Calculated properties

Ge3 In4 O12 (P-1, #2) by r2SCAN+rVV10 -> ρ 6.75 g/cm³, energy above the lowest-energy combination of other phases 94 meV per atom, atomisation energy per atom 4.82 eV/atom
HfWTc2 (Fm-3m) by r2SCAN -> ΔEf -0.38 eV/atom